DFT-PBE gives HfZrGe2O8 (Pm, monoclinic) an average distance from the Ge site to its 5 nearest neighbors of 1.864 Å.
rVV10 gives Pb2Ge2Se3Te3 (Cm, monoclinic) an average distance from the Ge site to its 5 nearest neighbors of 2.841 Å.